DFT results

PET-MAD-S 1.6 (machine-learned potential) gives SrCa2Au3 [P4/mmm, no. 123] a min. optical phonon freq. at Γ (imag. as negative) of 44.97 cm⁻¹.
PBEsol predicts that Pt2AgB [R3m, no. 160] has a min. optical phonon freq. at Γ (imag. as negative) of 69.40 cm⁻¹.
PET-OMat-S (machine-learned potential) predicts that ZrNiGe [P4/nmm, no. 129] has a min. optical phonon freq. at Γ (imag. as negative) of 109.7 cm⁻¹.
LDA predicts that SrSbO2Cl [Cmcm] has a min. optical phonon freq. at Γ (imag. as negative) of 110.3 cm⁻¹.
PBEsol predicts that Pd2Ni2AgIn5 [P3m1, no. 156] has a min. optical phonon freq. at Γ (imag. as negative) of 53.25 cm⁻¹.
EAM (force field) predicts that Fe2CoPdNi2 [C2/m, no. 12] has a min. optical phonon freq. at Γ (imag. as negative) of 81.41 cm⁻¹.
PBEsol gives Sc4Ni2ZnGa [R-3m] a min. optical phonon freq. at Γ (imag. as negative) of 63.54 cm⁻¹.
PBEsol predicts that Mn2Bi3 [R-3c, no. 167] has a min. optical phonon freq. at Γ (imag. as negative) of 32.78 cm⁻¹.
SevenNet-l3i5 (machine-learned potential) predicts that CrNiN2 [I-42d, no. 122] has a min. optical phonon freq. at Γ (imag. as negative) of -105.8 cm⁻¹.
PET-OMAD-S (machine-learned potential) gives Ag2Cu3 [P4/mmm, no. 123] a min. optical phonon freq. at Γ (imag. as negative) of 48.33 cm⁻¹.
PBEsol gives FePt2Ni [I-4m2, no. 119] a min. optical phonon freq. at Γ (imag. as negative) of 133.8 cm⁻¹.
MACE-MPA-0 (machine-learned potential) predicts that Ca2AuGa [Fm-3m, no. 225] has a min. optical phonon freq. at Γ (imag. as negative) of 44.45 cm⁻¹.
PET-OMat-S (machine-learned potential) predicts that Hf8C2N3 [C2/m, no. 12] has a min. optical phonon freq. at Γ (imag. as negative) of 71.79 cm⁻¹.
PET-OMAD-S (machine-learned potential) gives Cu5Zn6 [Immm] a min. optical phonon freq. at Γ (imag. as negative) of 44.44 cm⁻¹.
PBEsol gives BaRuP [P4/nmm, no. 129] a min. optical phonon freq. at Γ (imag. as negative) of 62.31 cm⁻¹.
PET-OMat-S (machine-learned potential) predicts that Al5NP3As [Imm2, no. 44] has a min. optical phonon freq. at Γ (imag. as negative) of 85.58 cm⁻¹.
PBEsol gives ScZr8 [I4/mmm, no. 139] a min. optical phonon freq. at Γ (imag. as negative) of 71.01 cm⁻¹.
PET-OMat-S (machine-learned potential) predicts that Nb2IrSi2 [P4/mbm, no. 127] has a min. optical phonon freq. at Γ (imag. as negative) of 57.57 cm⁻¹.
SevenNet-0 (machine-learned potential) gives CaRhZn [Pnma] a min. optical phonon freq. at Γ (imag. as negative) of 49.27 cm⁻¹.
PET-OMat-S (machine-learned potential) gives Pd8InAl2 [C2/m] a min. optical phonon freq. at Γ (imag. as negative) of 69.15 cm⁻¹.
PET-MAD-S 1.6 (machine-learned potential) gives Sc4GeTe4 [C2/m, no. 12] a min. optical phonon freq. at Γ (imag. as negative) of 66.72 cm⁻¹.
SevenNet-0 (machine-learned potential) predicts that Ag2H2F5 [Immm, no. 71] has a min. optical phonon freq. at Γ (imag. as negative) of 24.18 cm⁻¹.
PBEsol predicts that Mg2Pd3Zn [P4/mmm, no. 123] has a min. optical phonon freq. at Γ (imag. as negative) of 84.96 cm⁻¹.
PBEsol gives RbLiPdF6 [P312, no. 149] a min. optical phonon freq. at Γ (imag. as negative) of 62.40 cm⁻¹.